First-principles data

MoSi2 [I4/mmm], dissolved Y, rich limits set by the pure elements or spontaneous vacancies, ignoring other compounds
functional: optB86b-vdW on r²SCAN geometries
remark: the same calculation in r2SCAN missed its lab check; may not be converged with the cell's size; this route is in doubt
equilibrium activation energy for diffusion by the Mo vacancy mechanism, relative to its most stable site (Mo-rich limit): 9.86 eV
activation energy for Mo-vacancy-mediated diffusion at equilibrium under Si-rich conditions, referenced to the most stable site: 7.39 eV